First-principles data

AlCdAgTe3 [I-42d] / DFT (r2SCAN) / optical dielectric constant 7.57 / lowest zone-center optical phonon frequency 27 cm^-1 / highest vibrational frequency 324 cm^-1
AlCuSm [P-62m], wavelength: 555, thickness: 10 / DFT-PBEsol / plasma energy (minimum over polarisation directions) 2.33 eV / median-to-maximum ratio of the plasma frequencies along the three principal axes 0.66 / reflectance at 555 nm 57 % / localized surface plasmon resonance quality factor −ε_1/ε_2 at 555 nm 0.17 / L* value 80 / CIELAB a* 0.00
In3PTe3 [Pmn21] / r2SCAN+rVV10 / magnetization M 0.00 Bohr magnetons per atom
orthorhombic perovskite HfSrO3 [Pnma] / r2SCAN+rVV10 / magnetization M 0.00 Bohr magnetons per atom
GaCo6Mn5 [Cmmm] / phonons alone in PBEsol, with the spins held in order, at 300 K / intrinsic (phonon-limited) resistivity ρ at 300 K 33.76 μΩ·cm
ZnCaSi2O6 clinopyroxene / DFT (r2SCAN) / static ε_r 9.2
Ga2Au3Ca2 [Cmcm] / DFT-PBEsol / elastic shear modulus 22 GPa / E 60 GPa
delafossite FeAgO2 [R-3m] / r2SCAN+U+rVV10 / formation energy per atom -1.16 eV per atom
Th2Fe17 [R-3m] / DFT (r2SCAN) / formation energy per atom 0.01 eV per atom
Sn3Ti5O [P63/mcm] / DFT (r2SCAN) / formation energy per atom -0.92 eV per atom
Zr2B3 [Cmcm] / linear response in r2SCAN / electron-phonon mass enhancement parameter λ 0.33
telluropalladinite (Pd9Te4), (110) slab / DFT (r2SCAN) / surface energy γ 0.72 J/m2
Nb3InO9 [P21] / DFT (r2SCAN) / lattice thermal conductivity along the most conductive direction at 300 K (BTE, r2SCAN) 2.10 W/mK
Ti2SnO6 [P-31m] / DD-RSH-CAM with spin-orbit coupling / calculated E_g^dir − E_g (DD-RSH-CAM) 0.47 eV
Ga4In2O9 [C2/m] / an optimally tuned hybrid (PBE-based, with a spin-orbit correction) / calculated smallest vertical gap minus fundamental gap at the optimally tuned hybrid level 0.01 eV
Ni2Sr3O6 [I4/mmm] / DFT (r2SCAN) / calculated band gap 0.00 eV
fcc Zr (331) surface / DFT (r2SCAN) / work function φ 3.50 eV [observed: Zr (hcp, P63/mmc): work function = 4.1 eV (298.15 K)]
Ac3Bi2Te [Immm] / DFT-PBEsol / K_0 52 GPa
Sb2Se3 [Pnma] / HSE06+D3 / calculated band gap 1.36 eV [observed: band gap = 1.18 eV (298 K)]
PbRb4P2Se8 (121) surface [Ibam] / r2SCAN+rVV10 / surface energy γ 0.27 J/m2
Au3Pt2Y [Imm2] / DFT (r2SCAN) / magnetization M 0.00 Bohr magnetons per atom
Al2AgSc [P4/mmm] / DFT (r2SCAN) / elastic shear modulus 61 GPa / E 150 GPa
CsCl-type HgMn [Pm-3m] / DFT (r2SCAN) / maximum magnetic moment on an individual atom 4.25 Bohr magnetons / J_s 0.00 T / magnitude of the spin polarisation P at the Fermi energy 0.00 % / energy advantage of parallel spin alignment over the best alternative arrangement -55 meV per magnetic atom [observed: ordered moment = 3.9 μB (for Mn, neutron diffraction)]
Mo2ScKO8 [P-3m1] / DFT (r2SCAN) / magnetization M 0.00 Bohr magnetons per atom
In2Ti3 [P4/m] / DFT (r2SCAN) / K_0 101 GPa
Sn2Cu2Y [P4/nmm] / r2SCAN, from the optical spectrum / Drude plasma energy ħω_p 4.81 eV
TaGaO4 [C2/m] / DFT (r2SCAN) / clamped-ion permittivity ε_∞ computed with the r2SCAN functional 3.95
UMn [Fd-3m] / DFT-PBEsol / density ρ 16.12 g cm⁻³ / ΔE vs. competing phases 18 meV/atom / density of states at the Fermi level 1.15 per eV per atom
VNb4Li3O12 [P1] / DFT (r2SCAN) / median-to-maximum ratio of the plasma frequencies along the three principal axes 0.85 / solar absorptance of a flat surface 80 % / luminous transmittance in daylight (10 nm film) 81 % / localized surface plasmon resonance quality factor −ε_1/ε_2 at 633 nm 0.00 / reflectance at 633 nm 17 % / reflectance difference between polarizations at 633 nm 1 points
Bi2NdO4Cl [P4/mmm] / DFT (r2SCAN) / density ρ 7.84 g cm⁻³ / ΔE vs. competing phases -60 meV/atom
cinnabar-type HgSe [P3221] / AMSET without the carriers' screening of phonons (r2SCAN's bands fitted to HSE06's, with spin-orbit coupling) / AMSET-calculated electron mobility μ_e at 600 K 30 cm² V⁻¹ s⁻¹ / AMSET-calculated power factor (PF) at 600 K, maximised over electron concentration 6.6 μW/(cm K²) / n-type Seebeck coefficient S (10¹⁹ cm⁻³, 600 K, AMSET) -281 μV K⁻¹ / peak dimensionless figure of merit for electron carriers at 600 K with an assumed phonon thermal conductivity κ_ph 0.29 / electron mobility μ_e at 600 K along the second-highest-mobility axis (AMSET) 24 cm² V⁻¹ s⁻¹ / polar optical phonon scattering rate of electrons in the pure crystal at 600 K 167.7 per ps
Ti2CN [Imma], wavelength: 633, thickness: 10 / PBEsol, for the best-conducting or the mean polarisation (remark: above a zero of ε1 at 1.73 eV that is too damped to count) / ħω_p of the lowest plasmon (most conductive polarisation or polarisation average) 12.01 eV